Computed values

r2SCAN predicts that sulfur substituted for germanium or silicon at the interface of Ge grown on Si(001) (0.84 x 10^14 cm^-2) has a solute segregation energy ΔE_seg referenced to a bulk-like site in Si of 0.01 eV and a solute segregation energy ΔE_seg referenced to a bulk-like site in Ge of -0.12 eV.
r2SCAN+rVV10 gives D88 Ti₅Si₃(101̄0)/orthorhombic FeAl₃Si₂(100) a work of separation (WoS) of 3.55 J m-2, a closest atomic contact across the interface of 2.34 Å and a contact potential difference of -0.94 eV.
r2SCAN predicts that amorphous Al₂O₃ with a crystalline Mo₃TiN₄ metal gate, with 4.5 interfacial O atoms per nm² (remark: a learned potential made the glass) has a metal work function after separation from the dielectric of 5.738 eV.
r2SCAN predicts that CdZnTe₂(110) covered by Sb has an interface energy of 0.59 J m-2.
r2SCAN+rVV10 predicts that tetragonal V₈N(100)/CsCl-type PrHg(100) has a work of separation (WoS) of 2.92 J m-2, a closest atomic contact across the interface of 2.82 Å and a contact potential difference of 1.83 eV.
r2SCAN+rVV10 with HSE06 band edges gives Sb(0001) deposited on BaO-ended BaZrO₃(001) an n-type Schottky barrier of 2.99 eV.
r2SCAN with HSE06 band edges gives CdTe(001) covered by Ti₃Pt (remark: this method failed its lab check) an n-type Schottky barrier of 0.34 eV and a p-type Schottky barrier of 0.91 eV.
r2SCAN gives Fe in Ta at 650 K a free energy of grain boundary segregation of -0.935 eV, a minimum segregation energy of -0.974 eV and a misfit volume ΔV of -7.249 Å3.
r2SCAN with HSE06 band edges gives RhSi on Si(111), with segregated As (remark: this method failed its lab check) an n-type Schottky barrier of 0.22 eV and a p-type Schottky barrier of 0.90 eV.
r2SCAN+rVV10 with HSE06 band edges gives a C15 YRh₂(110)/cubic LuNiSb(110) stack (remark: this method failed a lab check: a barrier's change between two metals on one substrate) an n-type Schottky barrier of 0.39 eV and a p-type Schottky barrier of -0.05 eV.
r2SCAN with hybrid band edges predicts that amorphous B₀.₆Nd₀.₄O₁.₅ on GaN (remark: a learned potential made the glass; this method failed a lab check: barrier for electrons; 4f levels left out) has a ΔEc (B₀.₆Nd₀.₄O₁.₅ relative to GaN) of 3.103 eV.
r2SCAN+rVV10 gives orthorhombic SrHfO₃(010)/fcc Cu(100) (remark: an idealized interface; this method failed its lab check) a frozen-ion A/C of the interface of -1.0 m²/F and an interface contribution to EOT (frozen ions) of -0.4 Å.
r2SCAN+rVV10 gives Pnma SrGd2O4(100) on C2/c Y2SiO5(10-1) a work of separation (WoS) of 1.21 J m-2, a closest atomic contact across the interface of 2.21 Å and an interfacial dipole of -0.60 eV.
r2SCAN+rVV10 gives Pt(111) deposited on ZrSi(210) an interfacial spacing d of 1.58 Å.
r2SCAN+rVV10 gives NaCl-type ThGe(100)/orthorhombic PtSi(100) a work of separation (WoS) of 2.33 J m-2, a closest atomic contact across the interface of 2.33 Å and a contact potential difference of -1.34 eV.
r2SCAN predicts that Sc5Si3 on Si(001), with segregated Te has an interface energy of 0.74 J m-2.
r2SCAN gives amorphous HfSiO₄ with a crystalline CdMo metal gate, with 4.5 interfacial O atoms per nm² (remark: a learned potential made the glass) a metal work function after separation from the dielectric of 4.521 eV and an ideal work of separation with unrelaxed surfaces of 1.449 J m-2.
r2SCAN predicts that GaP(110) covered by CuTe has an interface energy of 0.54 J m-2.
r2SCAN+rVV10 predicts that bcc Mo(110)/orthorhombic Ag₂BaSnSe₄(100) (remark: this method failed a lab check: work of separation) has a work of separation (WoS) of 2.19 J m-2.
r2SCAN+rVV10 predicts that tetragonal MgF₂(110)/tetragonal SnO₂(100) has a work of separation (WoS) of 0.77 J m-2, a closest atomic contact across the interface of 1.96 Å and an interfacial dipole of -0.06 eV.
r2SCAN gives amorphous SiO₂/largely crystalline HfO₂ with a mixed oxide layer of 50% Eu and 50% Nb (remark: a learned potential made the glass) a ΔVt of -0.213 V, a Δt (thickness added to the stack) of 3.084 Å and a per-cation energy referenced to the corresponding crystalline oxide of -0.191 eV.
HSE06 + spin-orbit coupling predicts that GaSb/In0.625Ga0.375As0.8125Sb0.1875 on GaSb(001) has a barrier height for electrons going from GaSb to In₀.₆₂₅Ga₀.₃₇₅As₀.₈₁₂₅Sb₀.₁₈₇₅ of -0.797 eV, a barrier height for holes going from GaSb to In₀.₆₂₅Ga₀.₃₇₅As₀.₈₁₂₅Sb₀.₁₈₇₅ of 0.331 eV, a computed energy gap of GaSb of 0.589 eV and a computed energy gap of In₀.₆₂₅Ga₀.₃₇₅As₀.₈₁₂₅Sb₀.₁₈₇₅ of 0.123 eV.
r2SCAN+rVV10 predicts that Fm-3m TaC(100) on I-4 BPO4(100) has a closest atomic contact across the interface of 2.42 Å and an interfacial dipole of 0.32 eV.
r2SCAN with HSE06 band edges predicts that amorphous HfO₂ with a Pd₃Hf metal gate (remark: a learned potential made the glass; doubtful) has a p-type Schottky barrier of 3.725 eV.
HSE06 + spin-orbit coupling predicts that the junction between InGaAs (6.25% In) and InAlAs (37.5% In) on a (001) GaAs substrate has a barrier height for electrons going from In₀.₀₆₂₅Ga₀.₉₃₇₅As to In₀.₃₇₅Al₀.₆₂₅As of 0.288 eV, a barrier height for holes going from In₀.₀₆₂₅Ga₀.₉₃₇₅As to In₀.₃₇₅Al₀.₆₂₅As of 0.235 eV, a computed energy gap of In₀.₀₆₂₅Ga₀.₉₃₇₅As of 1.191 eV and a computed energy gap of In₀.₃₇₅Al₀.₆₂₅As of 1.715 eV.
r2SCAN with HSE06 band edges predicts that 4H-SiC(0001̄) covered by CaSi (remark: this method failed its lab check) has an n-type Schottky barrier of 2.36 eV and a p-type Schottky barrier of 0.77 eV.
r2SCAN predicts that 4H-SiC(0001) covered by TaCr₂ has an interface energy of 2.13 J m-2.
r2SCAN with HSE06 band edges predicts that diamond(100) covered by YCu₅ (remark: this method failed its lab check) has an n-type Schottky barrier of 4.34 eV and a p-type Schottky barrier of 0.96 eV.
r2SCAN+rVV10 with HSE06 band edges predicts that the orthorhombic BaZnOS(010)/scheelite-type CaZnF₄(101) interface has a barrier height for holes going from BaZnOS to CaZnF₄ of 4.19 eV and a barrier height for electrons going from CaZnF₄ to BaZnOS of -0.26 eV.
r2SCAN+rVV10 gives tetragonal BaS₃(100)/hexagonal BeO(101̄0) a work of separation (WoS) of 0.69 J m-2, a closest atomic contact across the interface of 2.18 Å and an interfacial dipole of -0.01 eV.
r2SCAN+rVV10 predicts that hexagonal WN(101̄0)/α-W(100) has a work of separation (WoS) of 4.11 J m-2, a closest atomic contact across the interface of 2.01 Å and a contact potential difference of 0.57 eV.
r2SCAN+rVV10 gives hexagonal NiSb(101̄0)/orthorhombic NdRhO₃(100) a closest atomic contact across the interface of 2.14 Å and an interfacial dipole of 0.19 eV.